DFT results

vdW-DF3-opt1 predicts that the (11-20) surface of Ta2Mo in P-3m1 (9.1 Å film) has a workfunction of 4.8 eV.
optB86b-vdW predicts that a (0 0 1)-oriented β-LiSn surface in I4₁/amd (t_film = 17.1 Å) (remark: doubtful: it includes the strain energy of another functional's geometry) has a surface energy per unit area of 0.8 J/m².
HSE gives a (11-20)-oriented KMnSbI₆ surface in P312 (t_film = 11.3 Å) a magnetic moment of 0.6 Bohr magnetons per atom.
HSE predicts that neutral antisite Sb on the Br sublattice in CsSrSbBr₆ in P312 (supercell of 27 atoms) has a theoretical maximum bandgap in the neighbourhood of the Fermi energy of 2.074 eV, a theoretical E_LUMO − E_HOMO of 2.074 eV, a total magnetic moment per cell of 2 μ_B and a largest on-site spin moment of 1.137 μ_B.